Calculated properties

Calculations on Cu2KS4V in Ama2, no. 40 with r2SCAN+rVV10 yield an energy change ΔE on giving off solid S of 0.99 eV/atom and a first-stage gravimetric sulfur release capacity of 12.4 %.

Calculations on LuS2Tl in P63/mmc, no. 194 with r2SCAN+rVV10 yield an energy change ΔE on giving off solid S of 1.85 eV/atom and a first-stage gravimetric sulfur release capacity of 3.6 %.

With r²SCAN, we obtain for chalcopyrite copper gallium sulfide in I-42d, no. 122 an energy change ΔE on giving off solid S of 1.25 eV/atom and a first-stage gravimetric sulfur release capacity of 21.7 %.

Calculations on LiS8Sc5 in P-1, no. 2 with r²SCAN (remark: the crystal is unstable) yield an energy change ΔE on giving off solid S of 1.89 eV/atom.

With r²SCAN, we obtain for Lu5NaS8 in C2/m, no. 12 (remark: the crystal is unstable) an energy change ΔE on giving off solid S of 3.16 eV/atom.

Calculations on AlS2Tl in I4/mcm, no. 140 with r2SCAN+rVV10 (remark: the crystal is unstable) yield an energy change ΔE on giving off solid S of 1.60 eV/atom.